Calculated properties

compound	symmetry	case	theory	remark	result
Al$_5$W	P6$_3$22, No. 182	Hg replacing Al (site 1 of 3), on 1 of 30 sublattice sites	rVV10	-	electronic density of states near the Fermi level (within about 0.4 eV) 0.216 states/eV per atom
Al$_3$NiTi$_2$	P6$_3$/mmc, No. 194	-	HSE12s	-	electronic density of states near the Fermi level (within about 0.4 eV) 0.310 states/eV per atom; electron spin polarization in an energy window around E$_F$ -15.31 %; maximum site-projected spin moment 1.182 μB
Hf$_4$In$_2$ScN$_7$	C2/m, No. 12	Al replacing In, on 1 of 4 sublattice sites	hybrid DFT (HSE06)	-	electronic density of states near the Fermi level (within about 0.4 eV) 0.126 states/eV per atom
Y$_5$Ge$_3$	P6$_3$/mcm, No. 193	neutral Xe at an interstitial site, supercell of 32 atoms	BLYP	-	electronic density of states near the Fermi level (within about 0.4 eV) 0.708 states/eV per atom
IrFe$_3$Sc$_2$	R$\bar{3}$m, No. 166	neutral antisite Ir on the Fe sublattice, supercell of 24 atoms	DFT (r2SCAN)	-	electronic density of states near the Fermi level (within about 0.4 eV) 0.535 states/eV per atom; electron spin polarization in an energy window around E$_F$ -15.86 %; total spin moment m$_s$ of the cell 25.24 μB; maximum site-projected spin moment 2.809 μB
Au$_2$Sr$_4$N	I4/mmm, No. 139	-	HSE12s	-	electronic density of states near the Fermi level (within about 0.4 eV) 0.406 states/eV per atom
MnCuSrSe$_3$	Cmcm, No. 63	neutral Se vacancy (3-fold site), supercell of 36 atoms	DFT (PBEsol)	-	electronic density of states near the Fermi level (within about 0.4 eV) 0.317 states/eV per atom; electron spin polarization in an energy window around E$_F$ 75.43 %; total spin moment m$_s$ of the cell 26 μB; maximum site-projected spin moment 4.053 μB
AlAuNb	P$\bar{6}$m2, No. 187	Zn replacing Al, on 1 of 12 sublattice sites	r²SCAN+SOC	-	electronic density of states near the Fermi level (within about 0.4 eV) 0.572 states/eV per atom
BiPd$_3$	Pmma, No. 51	-	vdW-DF3-opt2	-	electronic density of states near the Fermi level (within about 0.4 eV) 0.539 states/eV per atom
Ba3Sc2O7	I4/mmm	neutral Ba vacancy (9-fold site), 60-atom cell	DFT (r2SCAN)	doubtful: a missing or small moment may come from starting with too little spin, or none	electronic density of states near the Fermi level (within about 0.4 eV) 1.013 states/eV per atom
ordered In$_{0.5}$Ga$_{0.5}$P$_{0.5}$Sb$_{0.5}$	P3m1, No. 156	Sn replacing In, x_Sn = 25%	DFT (PBEsol)	-	electronic density of states near the Fermi level (within about 0.4 eV) 0.269 states/eV per atom
Al$_2$ZrSc$_9$	P4/mmm, No. 123	Cd replacing Al, on 1 of 4 sublattice sites	DFT (PBEsol)	-	electronic density of states near the Fermi level (within about 0.4 eV) 1.308 states/eV per atom
YScNb2Ge2	P4mm	neutral H interstitial, 24-atom cell	r²SCAN-L	-	electronic density of states near the Fermi level (within about 0.4 eV) 0.668 states/eV per atom
ReAgF6	R-3	neutral Ag interstitial, 32-atom cell	DFT (r2SCAN)	-	electronic density of states near the Fermi level (within about 0.4 eV) 0.390 states/eV per atom; electron spin polarization in an energy window around E$_F$ 99.98 %; total spin moment m$_s$ of the cell 9 μB; maximum site-projected spin moment 2.010 μB
Au$_5$Pt$_4$	I4/mmm, No. 139	neutral H at an interstitial site, supercell of 27 atoms	HSE03	-	electronic density of states near the Fermi level (within about 0.4 eV) 0.504 states/eV per atom
ordered Hf$_{0.5}$Ti$_{0.5}$S$_{0.25}$Se$_{1.75}$	P3m1, No. 156	-	DFT (LDA)	-	electronic density of states near the Fermi level (within about 0.4 eV) 0.291 states/eV per atom
V2ZnN	P63/mmc	neutral V vacancy, 32-atom cell	rev-vdW-DF2	-	electronic density of states near the Fermi level (within about 0.4 eV) 0.673 states/eV per atom
InBaP	Pnma, No. 62	-	SG4	-	electronic density of states near the Fermi level (within about 0.4 eV) 0.227 states/eV per atom
Ge$_3$C$_2$	Imm2, No. 44	neutral Ge vacancy (next to 2 C), supercell of 30 atoms	DFT (LDA)	-	electronic density of states near the Fermi level (within about 0.4 eV) 0.146 states/eV per atom
In$_3$Cu$_2$Ir	C2/m, No. 12	-	N12	-	electronic density of states near the Fermi level (within about 0.4 eV) 0.327 states/eV per atom
Ga$_9$TiSc$_2$	P4/mmm, No. 123	neutral antisite Ti on the Ga sublattice (site 3 of 4), supercell of 24 atoms	r²SCAN+rVV10	-	electronic density of states near the Fermi level (within about 0.4 eV) 0.455 states/eV per atom
AgPt$_3$	C2/m, No. 12	-	HSE12	-	electronic density of states near the Fermi level (within about 0.4 eV) 0.625 states/eV per atom
TaNbMoMn	P4mm	-	DFT (r2SCAN)	-	electronic density of states near the Fermi level (within about 0.4 eV) 0.624 states/eV per atom
ordered Ba$_{0.5}$Sr$_{0.5}$	P6$_3$/mmc, No. 194	K replacing Ba, on 1 of 18 sublattice sites	DFT (PBEsol)	-	electronic density of states near the Fermi level (within about 0.4 eV) 1.490 states/eV per atom
Bi$_5$La$_3$Mg	P6$_3$/mcm, No. 193	Pb replacing Bi (8-fold site), on 1 of 20 sublattice sites	DFT (LDA)	-	electronic density of states near the Fermi level (within about 0.4 eV) 0.566 states/eV per atom
Ta4V5WC5	P3m1	Zr substituting for Ta (site 2 of 4), 25% Zr	r²SCAN+SOC	-	electronic density of states near the Fermi level (within about 0.4 eV) 0.486 states/eV per atom
RhNbP	Pnma, No. 62	-	DFT (PBEsol)	-	electronic density of states near the Fermi level (within about 0.4 eV) 0.630 states/eV per atom; G$_H$ 96.74 GPa; Hill Young's modulus E$_H$ 257.9 GPa; Poisson's ratio (Voigt–Reuss–Hill average) 0.333; aggregate compressional wave velocity V$_P$ 6.547 km/s; shear sound speed (polycrystalline) 3.276 km/s
Nb2W2Se5Te3	P1	Bi substituting for Te (site 3 of 3), 1 in 6	rev-vdW-DF2	-	electronic density of states near the Fermi level (within about 0.4 eV) 0.504 states/eV per atom
Pt$_2$VTa$_5$	P$\bar{4}$m2, No. 115	Ni replacing Pt, on 1 of 8 sublattice sites	DFT (PBEsol)	-	electronic density of states near the Fermi level (within about 0.4 eV) 1.035 states/eV per atom; electron spin polarization in an energy window around E$_F$ 3.96 %; total spin moment m$_s$ of the cell 1.929 μB; maximum site-projected spin moment 0.386 μB
Al$_3$W	Pmm2, No. 25	neutral Al vacancy (site 1 of 3), supercell of 32 atoms	optB86b-vdW	-	electronic density of states near the Fermi level (within about 0.4 eV) 0.385 states/eV per atom
CuCo$_7$Nb$_3$Ti	Cm, No. 8	-	DFT (PBEsol)	-	electronic density of states near the Fermi level (within about 0.4 eV) 1.416 states/eV per atom
CuPdHf$_6$	C2/m, No. 12	Cd replacing Cu, on 1 of 4 sublattice sites	HISS	-	electronic density of states near the Fermi level (within about 0.4 eV) 0.713 states/eV per atom